Simulation summary

compound & symmetry & case & method & remark & result \\
\hline
hexagonal Pd$_{2}$Si & P$\bar{6}$2m & interstitial B ($\mathrm{B_{i}}$), in 1 bar B$_{2}$H$_{6}$ + 1 bar H$_{2}$, provided no compound precipitates & r²SCAN+rVV10 on rescaled r²SCAN geometries & not checked against measurements; beyond the dilute limit, so only a formal value & log10 of the boron solubility (atoms per host atom) at 400 °C -1.1; log10 of the boron solubility (atoms per host atom) at 800 °C 1.4 \\
orthorhombic Ni$_{2}$Si & Pnma & interstitial B ($\mathrm{B_{i}}$), in 1 bar B$_{2}$H$_{6}$ + 1 bar H$_{2}$, provided no compound precipitates & r²SCAN+rVV10 on rescaled r²SCAN geometries & not checked against measurements & log10 of the boron solubility (atoms per host atom) at 100 °C -22.3; log10 of the boron solubility (atoms per host atom) at 400 °C -10.1; log10 of the boron solubility (atoms per host atom) at 800 °C -4.3 \\
cubic Fe & Im$\bar{3}$m & interstitial B ($\mathrm{B_{i}}$), ferromagnetic, B$_{2}$H$_{6}$ and H$_{2}$ partial pressures of 1 bar each, assuming no compound formation & PBEsol on rescaled RPBE geometries & the same calculation in RPBE missed its lab check on heats of solution & log10 of the boron solubility (atoms per host atom) at 100 °C -6.8 \\
hexagonal AlTa$_{2}$C & P6$_{3}$/mmc & interstitial B ($\mathrm{B_{i}}$), B pushes one C aside and takes its lattice position, B$_{2}$H$_{6}$/H$_{2}$ atmosphere at 1 bar of each gas, barring compound formation & DFT-r2SCAN & not checked against measurements; the lowest interstitial has a host atom off its site, which may take a high barrier to reach; in the undisturbed crystal it would dissolve less, bind to vacancies more strongly and perhaps move faster; beyond the dilute limit, so only a formal value & log10 of the boron solubility (atoms per host atom) at 400 °C -1.4; log10 of the boron solubility (atoms per host atom) at 800 °C 1.1 \\
orthorhombic MoN & Pnma & interstitial B ($\mathrm{B_{i}}$), B pushes one N aside and takes its lattice position, B$_{2}$H$_{6}$/H$_{2}$ atmosphere at 1 bar of each gas, barring compound formation & RPBE on rescaled r²SCAN geometries & not checked against measurements; the defect's cell may have distorted, which slightly raises its energy & log10 of the boron solubility (atoms per host atom) at 100 °C -36.8; log10 of the boron solubility (atoms per host atom) at 400 °C -18.1; log10 of the boron solubility (atoms per host atom) at 800 °C -9.4 \\